Calculated properties

| Compound | Space group | Functional | Electronic density of states near the Fermi level (within about 0.4 eV) [states/eV per atom] |
|---|---|---|---|
| ordered HgSi0.75Ge0.25Te | P3m1 | HSE06 | 0.275 |